Simulation summary

At the HSE06@PBE level, rock-salt RbCl in Fm-3m (at 1 GPa) shows a theoretical band gap of 6.52 eV. Experiment gives RbCl (NaCl type, Fm-3m) at ambient pressure a band gap of 8.2 eV.
According to GW (G₀W₀@PBE), tetragonal NiSi3P4 in I-42m, no. 121 has a theoretical band gap of 0.50 eV.
At the GW (G₀W₀@PBE) level, cubic boron nitride in F-43m, no. 216 (+3% axial strain in the [110] direction) shows a theoretical band gap of 5.58 eV. Measurements on unstrained BN (cubic, F-43m) find a band gap of 6.0 eV.
At the HSE06+D3(BJ) level, rock-salt lithium chloride shows a theoretical band gap of 8.00 eV. As measured, it has a band gap of 9.5 eV (NaCl structure, approximate value).